[optB86b-vdW] tetragonal KHF₂: formation energy = -2.38 eV/atom; vs lab value: formation enthalpy -927.7 kJ/mol (298.15 K)
[PBE0] pyrochlore Ta₂Sn₂O₇: formation energy = -2.23 eV/atom
[revTPSS] orthorhombic CsB₃O₅ (space group P2₁2₁2₁): formation energy = -2.41 eV/atom
[DFT (PBEsol)] monoclinic Pb₄B₂O₁₀S (space group P2₁/c): formation energy = -1.70 eV/atom